{"formula": "HfF4(100) with one added HfF4 unit", "case": "added Hf atom (originally bonded to 6 F) carrying 1 hfac (the surface has 1 F fewer), 1.52 nm² cell", "xc": "r2SCAN+rVV10", "atomic charge of Hf from Bader analysis [e]": 2.87, "combined Bader charge of the ligands [e]": -0.61, "displacement of the Hf atom away from the surface [Å]": 0.38, "smallest bond length linking the hafnium atom to the surface [Å]": 2.05, "number of bonds still linking the Hf atom to the surface": 3}
{"formula": "a-HfO₂ surface, F surface density 6.7 nm⁻²", "case": "top Hf atom (originally bonded to 5 F and 1 O) carrying 2 CH3 (the surface has 2 F fewer), A = 1.19 nm² per surface cell", "xc": "r2SCAN+rVV10", "remark": "a state may be metastable; one patch of a glass that a learned potential made; the surface is metastable, as it has a lower form", "atomic charge of Hf from Bader analysis [e]": 2.59, "combined Bader charge of the ligands [e]": -1.10, "displacement of the Hf atom away from the surface [Å]": -0.05, "smallest bond length linking the hafnium atom to the surface [Å]": 1.96, "number of bonds still linking the Hf atom to the surface": 4}
{"formula": "F-covered monoclinic HfO₂(1̄11), 18.3 F atoms/nm²", "case": "top Hf atom (originally bonded to already come out onto the surface, 6.3 Å from its site, and has 6 F) carrying 2 Br (the surface has 2 F fewer), on a reconstructed surface, cell area 1.31 nm²", "xc": "r2SCAN+rVV10", "remark": "the surface has many rebuilt forms, and lower ones may exist; the surface is metastable, as it has a lower form", "atomic charge of Hf from Bader analysis [e]": 2.62, "combined Bader charge of the ligands [e]": -1.16, "displacement of the Hf atom away from the surface [Å]": 0.00, "smallest bond length linking the hafnium atom to the surface [Å]": 2.18, "number of bonds still linking the Hf atom to the surface": 3}
{"formula": "HfF₄(100) with one added HfF₄ unit", "case": "added Hf atom (originally bonded to 6 F) carrying 1 HCOO (the surface has 1 F fewer), A = 1.52 nm² per surface cell", "xc": "r2SCAN+rVV10", "atomic charge of Hf from Bader analysis [e]": 2.89, "combined Bader charge of the ligands [e]": -0.65, "displacement of the Hf atom away from the surface [Å]": -0.05, "smallest bond length linking the hafnium atom to the surface [Å]": 1.99, "number of bonds still linking the Hf atom to the surface": 4}